First-principles data

We ran PET-OMat-S (machine-learned potential) on a neutral La-on-Al antisite (6-fold site) in LaY2Cu2Al7 [C2/m] (36-atom cell, from the pure elements) and found that its ΔE$_f$ is 2.90 eV.
When Pt$_{\mathrm{Ir}}$ in tetragonal IrRu [I4$_1$/amd, tetragonal] (1 in 16) is calculated with r²SCAN, the density of states N(E) averaged over approximately E$_F$ ± 0.4 eV is 0.943 states/eV per atom.
When H substituting for O (4-fold site) in Cd2SnO4 [Pbam] (1 in 16) is calculated with SevenNet-0+D3(BJ) (machine-learned potential), the substitutional energy is 3.43 eV.
When orthorhombic Sn$_4$CuNiCa$_2$ [Amm2, orthorhombic] is calculated with r²SCAN, the cell parameter a is 4.430 Å, the b-axis lattice constant is 4.422 Å, the length of lattice vector c is 19.11 Å, the crystallographic density D$_x$ is 6.009 g/cm3, the nearest-neighbor distance averaged over all atoms is 2.726 Å and the minimum nearest-neighbour distance is 2.477 Å.